Simulation summary

- fluorite-type PtSn2 [Fm-3m], (311) surface, 7.8 Å film: r²SCAN+rVV10 electron work function 4.6 eV
- ScLuCF2 [C2/m]: r2SCAN compression modulus 112 GPa
- ordered K0.4Li0.6I [C2/m], lithium-site sodium (4-fold site), 1 in 9: rMS-RPBEl (remark: doubtful: it includes the strain energy of another functional's geometry) substitution energy 0.1 eV
- CaOBr [C2/m], freestanding sheet, 2 layers: r²SCAN+D3(BJ) IP 7.8 eV
- Sc3Ti5N8 [R-3m]: HSE06 elastic stiffness coefficient c33 547.5 GPa, elastic stiffness coefficient c44 202.6 GPa, ν (Hill average) 0.204
- BiCuCa [P6_3mc], (10-10) surface, 4.0 Å film: PBEsol electron affinity 3.3 eV
- InNi4Ca2Sb3 [C222]: r2SCAN unit-cell edge length a 6.148 Å, unit-cell parameter b 6.154 Å, unit cell dimension c 10.29 Å
- CdK2SiTe4 [I-42m]: PET-OMAD-S (machine-learned potential) wavenumber of the lowest-lying optical phonon at the Brillouin zone centre (negative if imaginary) 39.78 cm^-1
- Zn4Cd2Be6Te11Br [Cm], close pair: r²SCAN+D4 (remark: doubtful) total magnetization of the cell 0.222 μ_B, maximum site-projected spin moment 0.049 μ_B
- AlGaIn2As4 [I-42m], gallium-site lead, 1 in 5: r²SCAN+rVV10 (remark: doubtful) total magnetization of the cell 0.250 μ_B, maximum site-projected spin moment 0.026 μ_B
- NiPdRu2SiGe3 [Cm]: PET-OMat-S (machine-learned potential) compression modulus 154 GPa
- ZnSb2Te [R3m], neutral interstitial hydrogen atom, 28-atom cell, from the pure elements: vdW-DF2 (remark: doubtful: it includes the strain energy of another functional's geometry) E_form 1.6 eV